Simulation summary

We ran LDA+SOC on S4SnTi (#156) and found that its effective mass of electrons is 0.83 m0. When Bi3MnO6 (P31c) is calculated with PBE+U, the a-axis length is 7.699 angstrom and the c is 6.143 angstrom. When N2NbTi (#10) is calculated with LAK, the density of electronic states g(E) within roughly 0.4 eV on either side of the Fermi level is 0.415 states/eV per atom. We ran WC on Co5Cu (#164) (+1.6% biaxial strain in the (0001) plane, other dimensions held) and found that its theoretical VBM–CBM gap is 0.00 eV. We ran GW (G₀W₀@PBE) on B1 cesium fluoride (+3% biaxial strain in the (001) plane, other dimensions held) and found that its theoretical minimum vertical band gap is 8.425 eV. We ran HSE06 on titanium orthosilicate (#186) and found that its theoretical minimum vertical band gap is 5.795 eV. When titania (#225) (on the lattice of ZrO2) is calculated with LDA (VWN), the theoretical minimum vertical band gap is 1.362 eV. In experiments on unstrained TiO2 (anatase, I41/amd), the smallest direct gap is 3.5 eV. We ran PBE on ordered Si0.125Ge0.875 (#25) (+1.5% shear strain between [100] and [010]) (remark: without LO-TO splitting) and found that its top zone-centre optical mode is 372 cm^-1. We ran PBEsol on ordered Mg0.4Zn0.6O (#119) and found that its ΔH_f is -1.96 eV/atom. We ran LAK on BiCaMg2P (#156) (+3.6% biaxial strain in the (11-20) plane) (remark: doubtful) and found that its effective mass of electrons is 0.15 m0. We ran TPSS on HgTiNSb (P3m1) (remark: doubtful) and found that its density of electronic states g(E) within roughly 0.2 eV on either side of the Fermi level is 0.121 states/eV per atom. When a sheet of SnCdSSe (on the lattice of SnGeSSe) is calculated with LDA, the density of electronic states g(E) within roughly 0.2 eV on either side of the Fermi level is 0.131 states/eV per atom.